Crystal; Space group; Case; Functional; Remark; Result; expt.
CoPt2Cu; #47; -; DFT-HSE06; -; cell volume per atom 13.9 Å³ per atom; -
famatinite InGa3As4; -; -; DD-PBE0; -; calculated minimum direct band gap 0.538 eV; In0.25Ga0.75As (alloy, F-43m): band gap 1.18 eV (film, strained on GaAs, optical measurement)
BaPdInGa; #160; -; r2SCAN+SOC; -; E_form -0.61 eV atom⁻¹; -
YPtGe3; I4mm; -; DFT-PBEsol; -; electrical resistivity at 300 K 45.1 uOhm cm; -
Li3LaAs2; #164; same cell size and shape as Li3LaSb2; r2SCANh; -; calculated VBM–CBM gap 1.37 eV; -
SrAg2SiSSe3; #1; -; AM05; -; E_form -0.78 eV atom⁻¹; -
NaScW2O8; #82; -; DFT-PBEsol; -; cell volume per atom 11.5 Å³ per atom; -
LuCoIrGe2; #119; +1.5% (001) biaxial strain, out-of-plane dimension fixed; DFT-HSE06; -; lowest zone-centre optic mode frequency (negative when imaginary) 89.94 cm⁻¹; -
anti-CdI2-type Ti2O; #164; under +1.5% shear between [11-20] and [1-100]; GFN1-xTB (tight binding); -; lowest zone-centre optic mode frequency (negative when imaginary) 155.9 cm⁻¹; -
Li3CeBi2; #164; ε_biax = -1.5% in the (10-10) plane; PET-OMat-S (machine-learned potential); without LO-TO splitting; maximum zone-center phonon frequency (no LO-TO splitting) 355 cm⁻¹; -
L12-ordered Cu3Ag; -; -; DFT-PBEsol; doubtful; average electron speed at the Fermi level 8.433 10⁵ m/s; -
Mn6Bi3Se2S; #12; -; DFT-r2SCAN; not the ground state; E_form -0.41 eV atom⁻¹; -